Calculated properties

Br-adsorbed Cu(111) (θ = 1.5 Br/nm², initially adsorbate-free surface), reaction HBr(g) → Br(surface) + 1/2 H2(g), A = 0.66 nm² per surface cell | RPBE//r2SCAN+rVV10 (remark: r2SCAN+rVV10 missed its lab check) | ΔE_r averaged over coverage from 0 to this value -0.85 eV
aqueous conversion of [Co(NO3)(OH)(H2O)4] (octahedral, quartet, ligand bound by 1 O) to [Co(NO3)(OH)(H2O)3] (octahedral, quartet, ligand bound by 2 O), balanced by liquid water; ligand, in any protonation state: nitrate | LC-ωPBE-D3(BJ)/SMD//B3LYP-D4 with no outer waters (remark: not checked against measurements) | standard-state Gibbs free energy change (25 °C) -9.8 kJ mol⁻¹